First-principles data

Calculations on CsCuHfSe3 (Cmcm, orthorhombic) with r2SCAN+rVV10 yield a total (electronic + ionic) dielectric constant ε0 for screening of a point charge of 31.8.
Calculations on Ag2ZrF7 (P2_1/c, monoclinic) with HSE06 yield a calculated bandgap energy of 0.58 eV.
Calculations on the (1 1 1) surface of Mn14FeGa (Cmmm, orthorhombic) with r²SCAN yield a surface energy per unit area of 1.55 J m⁻².
With r2SCANh, we obtain for BaMg2Bi2 (P-3m1) a calculated minimum vertical gap between the valence and conduction bands of 1.42 eV, a calculated energy gap including spin-orbit interaction of 0.81 eV, a density of 5.87 g/cm3 and a signed distance to the hull of all other phases (positive above) of -105 meV atom⁻¹. Experiment gives it a density of 5.95 g/cm³ (Al2CaSi2 type, X-ray density).